HSE06 run on MoCoGa (space group F-43m, #216), vanadium substitutional on Mo, 1/8 substitution finished: calculated widest gap near the Fermi level = 0.225 eV, calculated gap between filled and empty levels = 0.000 eV